Computed values

r2SCAN with half a core hole run on amorphous InGaZnO4, O atom (neighbours Ga at 1.93 Å (which has 4 O), Zn at 1.96 Å (3 O), In at 2.13 Å (5 O), In at 2.48 Å (5 O); 2.03 Å from the defect) at an O vacancy (charge +2; the missing O was bonded to 2 In and 1 Zn; nearest metals In at 1.9 Å, In at 2.3 Å, Zn at 2.4 Å, Ga at 3.4 Å and Ga at 3.5 Å), 1 eV broadening, energy scale calibrated to ZnO's measured peak (remark: such values missed their lab check; a learned potential made the glass; includes a lasting rearrangement of the glass) finished: X-ray absorption onset E_onset at the O K edge (0.25 Mb criterion) = 531.91 eV, O K-edge absorption centroid position in the 528–548 eV window = 538.48 eV, location of the 1st of 2 maxima in the O K-edge absorption cross-section = 534.3 eV, energy position of oxygen K-edge XANES peak 2 of 2 = 538.3 eV